Simulation summary

ordered Sb2Se1.5Te1.5, 2D slab by r2SCAN+D3(BJ) (remark: doubtful) -> ionization energy 5.33 eV
Pb3SnSe2Te2 (Cm, monoclinic), (010) slab, 11.0 Å slab by DFT-LDA -> ionization energy 4.78 eV
Tl2MnSiSe4 (I-42m, tetragonal), (100) slab, 7.9 Å slab by r2SCAN meta-GGA (remark: not the ground state) -> ionization energy 5.62 eV
Ce2N2Se (P-3m1, trigonal), (10-11) slab, 6.1 Å slab by r2SCAN+D3(BJ)-ATM -> ionization energy 2.82 eV
KP (potassium monophosphide) (P2_12_12_1, orthorhombic), (100) slab, 15.0 Å slab by r2SCAN meta-GGA -> ionization energy 2.46 eV
ordered Cd0.5Zn0.5S (Pmn2_1, orthorhombic), (110) slab, 10.2 Å slab by N12-SX -> ionization energy 6.43 eV
Pb2CdSTe2 (P-3m1), (11-20) surface, 13.0 Å film by HISS+SOC (remark: doubtful: the cells may differ in a second way, such as a distortion that only some of them made, so their differences needn't come from the stated change) -> ionization energy 5.34 eV
SrTcO3 (C2/m, monoclinic), (100) slab, 6.1 Å slab by DFT-LDA -> ionization energy 3.20 eV